At the GAM level, Ge1 Mg1 O6 Sc2 (R3, No. 146) shows a one-third of the trace of the high-frequency dielectric tensor of 4.177 and an isotropically averaged refractive index n(λ → ∞) of 2.044.

At the r2SCAN+SOC level, Al1 Mo1 (Fd-3m, No. 227) (remark: doubtful: the average over energy may be far from the value at the Fermi level itself, and can even change the other way) shows a density of electronic states g(E) within roughly 0.4 eV on either side of the Fermi level of 0.324 states/eV per atom.

According to HSE06 hybrid DFT, a neutral Zn vacancy (4-fold site) in Ba2Au4Zn3Ga (P-4m2) (30-atom cell, from the pure elements) (remark: doubtful: it includes the strain energy of another functional's geometry) has an E_form of 0.65 eV.

According to DFT-LDA, L12 Fe₃Ni (remark: doubtful) has a Fermi-surface average of v_F of 2.623 10⁵ m/s.